When Er:HfO$_2$ in the antipolar Pbca phase, 18.8 cation% Er, with compensating V_O on 4.69% of O sites (zero pressure, one Hf$_{26}$Er$_6$O$_{61}$ SQS) is calculated with HSE06 on r²SCAN+rVV10 geometries (remark: not checked against measurements; the polar phase is strongly distorted; a more distorted form of the stress-free antipolar phase is lower), the relative energy with respect to the ferroelectric Pca2_1 phase is 2.8 meV per formula unit. We ran r2SCAN on P21/c Hf$_{0.5}$Zr$_{0.5}$O$_2$ with 3.12% of the cations replaced by Pb, charge-balanced by O vacancies at 1.56% site concentration (zero pressure, one Zr$_{16}$Hf$_{15}$PbO$_{63}$ SQS) (remark: not checked against measurements) and found that its relative energy with respect to the ferroelectric Pca2_1 phase is -39.1 meV per formula unit. When non-polar orthorhombic (Pbcn) HfO2 with Y on 6.25% of the cation sites and Nb on 6.25% of the cation sites (stress-free, one quasi-random Hf28Y2Nb2O64 cell) is calculated with HSE06 on r²SCAN+rVV10 geometries (remark: not checked against measurements), the relative energy with respect to the ferroelectric Pca2_1 phase is -6.7 meV per formula unit. When antipolar orthorhombic (Pbca) ZrO2 with Si on 6.25% of the cation sites, with the dopants filling adjacent cation planes in turn, normal to the polar phase's c axis (fully relaxed Zr$_{30}$Si$_2$O$_{64}$ supercell) is calculated with PBEsol (remark: not checked against measurements), the relative energy with respect to the ferroelectric Pca2_1 phase is -1.5 meV per formula unit. When antipolar orthorhombic HfO$_2$ (Pbca) with 12.5 cat.% Al, 6.25 cat.% Ce and charge-compensating oxygen vacancies (3.12% of O sites) (zero pressure, one Hf$_{26}$Al$_4$Ce$_2$O$_{62}$ SQS) is calculated with LDA (remark: not checked against measurements), the relative energy with respect to the ferroelectric Pca2_1 phase is -18.2 meV per formula unit. We ran PBEsol on monoclinic (P21/c) ZrO2 (stress-free) (remark: not checked against measurements) and found that its relative energy with respect to the ferroelectric Pca2_1 phase is -52.7 meV per formula unit. We ran LDA on P21/c HfO$_2$ with 3.12% of the cations replaced by Ca, charge-balanced by O vacancies at 1.56% site concentration (zero pressure, one Hf$_{31}$CaO$_{63}$ SQS) (remark: not checked against measurements) and found that its relative energy with respect to the ferroelectric Pca2_1 phase is -43.2 meV per formula unit. When monoclinic (P21/c) Hf0.5Zr0.5O2 with La on 6.25% of the cation sites, Si on 3.12% of the cation sites and compensating vacancies on 1.56% of the O sites (stress-free, one quasi-random Zr15Hf14La2SiO63 cell) is calculated with LDA (remark: not checked against measurements), the relative energy with respect to the ferroelectric Pca2_1 phase is -19.5 meV per formula unit. When non-polar orthorhombic HfO$_2$ (space group Pbcn) doped with 25 cat.% Sn (zero pressure, one Hf$_{24}$Sn$_8$O$_{64}$ SQS) is calculated with PBEsol (remark: not checked against measurements), the relative energy with respect to the ferroelectric Pca2_1 phase is -20.3 meV per formula unit. When P42/nmc-phase Hf$_{0.75}$Zr$_{0.25}$O$_2$ with 4.69% O-site vacancies left uncompensated (zero pressure, one Hf$_{24}$Zr$_8$O$_{61}$ SQS) is calculated with HSE06 on r²SCAN+rVV10 geometries (remark: the same calculation in r2SCAN+rVV10 missed its lab check), the relative energy with respect to the ferroelectric Pca2_1 phase is 52.7 meV per formula unit. When the antipolar Pbca phase of ZrO$_2$ with 9.38% Ge substitution on the cation sublattice (zero pressure, one Zr$_{29}$Ge$_3$O$_{64}$ SQS) is calculated with PBEsol (remark: not checked against measurements; the polar phase is strongly distorted), the relative energy with respect to the ferroelectric Pca2_1 phase is 39.0 meV per formula unit. We ran LDA on Co:ZrO$_2$ in the antipolar Pbca phase, 9.38 cation% Co, with compensating V_O on 4.69% of O sites (zero pressure, one Zr$_{29}$Co$_3$O$_{61}$ SQS) (remark: not checked against measurements; a structure wasn't relaxed in its final electronic state) and found that its relative energy with respect to the ferroelectric Pca2_1 phase is -26.8 meV per formula unit.